{"compound": "rhombohedral CrInO2", "space_group": "R-3m", "method": "DFT-LDA", "remark": "doubtful", "spin polarisation near the Fermi level [%]": 66.16}
{"compound": "cubic CrV3", "space_group": "Fm-3m", "system": "on the lattice of V3Mo", "method": "r2SCAN-L", "spin polarisation near the Fermi level [%]": -19.74}
{"compound": "L12 Pt3Ni", "method": "TM", "remark": "doubtful", "spin polarisation near the Fermi level [%]": -44.65}
{"compound": "tetragonal In2CoSc3", "space_group": "P4/mmm", "system": "+1.2% biaxial strain in the (110) plane", "method": "DFT (PBEsol)", "remark": "doubtful", "spin polarisation near the Fermi level [%]": -3.17}
{"compound": "rhombohedral FeInNAs", "space_group": "R3m", "method": "TASK", "remark": "doubtful", "spin polarisation near the Fermi level [%]": -19.66}
{"compound": "FePd5", "space_group": "P-62m", "method": "r2SCAN meta-GGA", "spin polarisation near the Fermi level [%]": -52.81, "largest spin moment on one atom [μB]": 3.613}
{"compound": "CoPd7", "space_group": "Fm-3m", "method": "DFT (PBEsol)", "spin polarisation near the Fermi level [%]": -45.55, "shear modulus (Hill average) [GPa]": 70.58, "Young's modulus (Hill average) [GPa]": 189.9, "elastic constant C11 [GPa]": 260.6, "elastic constant C12 [GPa]": 176.7, "elastic constant C44 [GPa]": 99.99}
{"compound": "CaHgNi4", "space_group": "F-43m", "method": "LAK", "spin polarisation near the Fermi level [%]": -75.58, "largest spin moment on one atom [μB]": 0.502}
{"compound": "MoAu5", "space_group": "Cmmm", "method": "DFT (PBEsol)", "remark": "not the ground state", "spin polarisation near the Fermi level [%]": -14.34, "shear modulus (Hill average) [GPa]": 34.62, "Young's modulus (Hill average) [GPa]": 97.45, "largest spin moment on one atom [μB]": 1.359, "Poisson's ratio (Hill average)": 0.407, "longitudinal speed of sound in a polycrystal [km/s]": 3.531}
{"compound": "orthorhombic CuCoMn2Y2Ge4", "space_group": "C222", "method": "HISS", "remark": "doubtful", "spin polarisation near the Fermi level [%]": -25.13}
{"compound": "tetragonal SnGdC", "space_group": "P4/nmm", "method": "optB86b-vdW+U", "remark": "doubtful", "spin polarisation near the Fermi level [%]": -2.82}
{"compound": "tetragonal AuCuBa2O4", "space_group": "P4/mmm", "method": "r2SCAN meta-GGA", "spin polarisation near the Fermi level [%]": -60.20, "largest spin moment on one atom [μB]": 0.177}